| Compound | System | Theory | Remark | Result |
|---|---|---|---|---|
| TiN(111), with a full layer of O in the places of the next N | surface Ti atom (bonded to 3 O and 3 N; 0.9 Å below the surface's top heavy atom; one of 12 alike) | PBEsol ΔSCF on r2SCAN+rVV10 geometries | its lab check passed, but had no case like this; an idealized termination | Ti 2p3/2 CLS relative to the substrate component 0.57 eV |
| amorphous Al2O3 with 7.2 OH per nm² | Ti atom (bonded to 4 F, and to 3 O of the surface) of intact adsorbed TiF4, coverage 0.90 per nm² | r2SCAN ΔSCF on r2SCAN+rVV10 geometries | not checked against measurements; one small patch, and a learned potential made the glass; the surface is metastable, as it has a lower form; partly dissociated, with a bond stretched by over 18%; a bond of the surface opens; less sure, as electrons probably drifted into a level that the hole pulls down; less sure for a transition metal in a compound | Ti 2p3/2 chemical shift referenced to the titanium atom bonded to 4 F in the free TiF4 molecule -3.27 eV; final-state term of ΔBE(Ti 2p3/2) vs. gas-phase TiF4 (reference Ti bonded to 4 F) -2.17 eV |
| bare C54-TiSi2(001) | surface Ti atom (bonded to H and 8 Si; 0.1 Å below the adsorbate-free surface's top heavy atom) beside intact adsorbed acetone, coverage 0.64 per nm² | r2SCAN ΔSCF on r2SCAN+rVV10 geometries | its lab check passed, but had no case like this; the thin slab distorts; the surface is metastable, as it has a lower form | Ti 2p3/2 CLS relative to the substrate component 0.34 eV; initial-state component of the Ti 2p3/2 binding energy shift with respect to the substrate line 0.68 eV; final-state relaxation term in BE(Ti 2p3/2) − BE(substrate Ti 2p3/2) -0.34 eV |
| gaseous tetrakis(diethylamido)titanium (Ti(NEt2)4) | Ti atom (bonded to 4 N), isolated molecule | RPBE ΔSCF on r2SCAN+rVV10 geometries | less sure for a transition metal in a compound | Ti 2p3/2 chemical shift referenced to the titanium atom bonded to 4 Cl in the free TiCl4 molecule -4.42 eV |
| OH-terminated anatase TiO2(001) (4.7 terminal OH nm⁻²) | Ti atom (in C6H15O3Ti; bonded to 3 O, and to 2 O of the surface) of the adsorbed product of the step O-Ti(OiPr)3* + H2O → O-Ti(OH)(OiPr)2* + iPrOH (earlier: Ti(OiPr)4 binds at O-H and loses OiPr as iPrOH), coverage 0.78 per nm² | r2SCAN ΔSCF on r2SCAN+rVV10 geometries | its lab check passed, but had no case like this; the real surface's full reconstruction is left out; the product may have lower forms; less sure for a transition metal in a compound | Ti 2p3/2 CLS relative to the substrate component -0.47 eV; initial-state component of the Ti 2p3/2 binding energy shift with respect to the substrate line -0.96 eV; final-state relaxation term in BE(Ti 2p3/2) − BE(substrate Ti 2p3/2) 0.49 eV |
| clean W(110) surface | Ti atom (in Cl2Ti; bonded to 2 Cl, and to 4 W of the surface) of reacted TiCl4 (split into Cl2Ti (on W) and 2 × Cl (on W)), coverage 0.88 per nm² | r2SCAN ΔSCF on r2SCAN+rVV10 geometries | not checked against measurements; other products may be lower; less sure for a transition metal in a compound | work-function-corrected Ti 2p3/2 binding energy shift vs. Ti with 4 bonded Cl neighbours in TiCl4 vapour (Φ of the adsorbate-free surface added) -5.90 eV; Ti 2p3/2 binding-energy shift excluding final-state relaxation, with the pre-adsorption surface work function added (reference: Ti bonded to 4 Cl in gas-phase TiCl4) -2.25 eV; screening contribution ΔE_scr to the Ti 2p3/2 XPS shift from Ti with 4 Cl nearest neighbours in TiCl4 vapour, after adding the surface's pre-adsorption work function -3.65 eV |
| Ru(0001)-p(2×2)-O (θ = 1/4, hcp sites) | Ti atom (in Cl3Ti; bonded to 3 Cl, and to 2 O and Ru of the surface) of the adsorbed product of the step TiCl4 → TiCl3* + Cl*, coverage 0.99 per nm² | r2SCAN ΔSCF on r2SCAN+rVV10 geometries | not checked against measurements; the product may have lower forms; less sure for a transition metal in a compound | work-function-corrected Ti 2p3/2 binding energy shift vs. Ti with 4 bonded Cl neighbours in TiCl4 vapour (Φ of the adsorbate-free surface added) -4.17 eV; Ti 2p3/2 binding-energy shift excluding final-state relaxation, with the pre-adsorption surface work function added (reference: Ti bonded to 4 Cl in gas-phase TiCl4) -0.60 eV; screening contribution ΔE_scr to the Ti 2p3/2 XPS shift from Ti with 4 Cl nearest neighbours in TiCl4 vapour, after adding the surface's pre-adsorption work function -3.57 eV |
| clean RuAl(110) surface | Ti atom (bonded to 4 F, and to Ru of the surface) of intact adsorbed TiF4, coverage 1.00 per nm² | RPBE ΔSCF on r2SCAN+rVV10 geometries | not checked against measurements; less sure for a transition metal in a compound | work-function-corrected Ti 2p3/2 binding energy shift vs. Ti with 4 bonded F neighbours in TiF4 vapour (Φ of the adsorbate-free surface added) -6.80 eV |